Cu₂ZnSnTe₃S (space group Cm, monoclinic)
functional: r2SCAN+rVV10
net magnetic moment μ: 0.00 μB/atom

RbLi₂PTe₄ (space group I4̄2m, tetragonal)
functional: r2SCAN+rVV10
net magnetic moment μ: 0.00 μB/atom

Ba6Sc2Al4O15 (space group P2/c)
functional: a fit to the RPA's screening (on r2SCAN's bands)
range-separation parameter μ: 1.37 Å⁻¹

Cu2MgIn2S5 (space group Cm)
functional: HSE
calculated band-gap energy: 1.30 eV

Zn₅Te₄Se (space group P3m1, trigonal)
functional: DD-RSH-CAM with spin-orbit coupling
calculated Eg^dir − Eg (DD-RSH-CAM): 0.00 eV

Al₄GeS₄ (space group F4̄3m, cubic)
functional: r²SCAN
cell volume per atom: 27.8 Å3/atom

Ti3Zn3C (space group Fd-3m)
functional: r²SCAN
formation energy E_f of the most favorable swap defect between two different elements: 3.19 eV

Mg5AgGa2 (space group Pbam)
functional: r²SCAN
theoretical density: 3.96 g cm⁻³
energy above the convex hull of competing phases: 43 meV atom⁻¹
crystal binding energy relative to isolated atoms: 2.26 eV atom⁻¹
N(EF): 0.34 per eV per atom

zircon scandium vanadate (100)
functional: the study of adsorption in HSE06 (starting from r2SCAN's structures)
DFT-HSE06 adsorption energy of atomic hydrogen: -0.33 eV

Ni₂GaO₄ (nickel gallium oxide) (space group Fd3̄m, cubic), element: Ga
functional: r²SCAN
mean screening shift of the Ga 2p3/2 core level: 1.15 eV

LaCu3Ru4O12 (space group Im-3)
functional: r²SCAN
calculated band-gap energy: 0.00 eV

Pd-Pt compound Pd₃Pt₂ (space group I4/mmm, tetragonal), (001) slab
functional: r²SCAN
γ_surf: 1.76 J/m^2